Ag3 Cu1 Hf2 P4 (Cm, #8) | AM05 (remark: doubtful: it includes the strain energy of another functional's geometry) | ΔE_mix vs. P3̄m1 Cu₂HfP₂ and P3̄m1 Ag₂HfP₂: 19.82 meV atom⁻¹